DFT results

PET-OMat-S (machine-learned potential) predicts that Cd₃SnS₄ (I4̄2m) has a volume of 28 Å³/atom. DSH gives CsRb₂At₃ (P3̄m1) (biaxial ε_∥ = +1%, (0001) plane) a theoretical smallest direct gap of 5.454 eV.